## hydroxyl-covered (0001) face of hexagonal La2O3 with an areal density of 10.0 OH nm⁻², reaction O-H* + Ti(NMe2)4 → O-Ti(NMe2)3* + HNMe2 (first ligand exchange), 1.20 nm² simulation cell
r2SCAN+rVV10 results
formed Ti-O bond length in the final state (FS): 1.75 Å